Simulation summary

BaSr$_{2}$Cd$_{6}$N$_{6}$ (P-31m, No. 162)
functional: N12
enthalpy of mixing ΔH$_{mix}$ from the P-3m1 end members SrCd$_{2}$N$_{2}$ and BaCd$_{2}$N$_{2}$: 8.254 meV atom⁻¹